DFT results

HSE06-D3(BJ)//r²SCAN+rVV10 predicts that the ligand transfer F* + SnCl2 → Cl* + SnFCl, which hands Cl to a top Si atom (originally bonded to 3 O and 1 F) on α-cristobalite SiO2(101) with 4.9 F per nm² (1.63 nm² cell) (remark: not checked against measurements) has a pre-reaction adsorption energy, negative for a bound state of -0.59 eV, a ΔE (separated reactants → separated products) of 0.76 eV, an energy of the adsorbed products relative to the separated reactants, before desorption of 0.17 eV and a desorption energy of the volatile product of 0.58 eV.

HSE06-D3(BJ)//r²SCAN+rVV10 gives the etch step (*Si)3SiCl + Br2(g) → (*Si)2SiBrCl + *SiBr (Br2 breaking the Si-Si back bond) on Si(111) covered by 1 ML Cl (one per top Si atom) (1.15 nm² cell) (remark: not checked against measurements) a pre-reaction adsorption energy, negative for a bound state of -0.25 eV.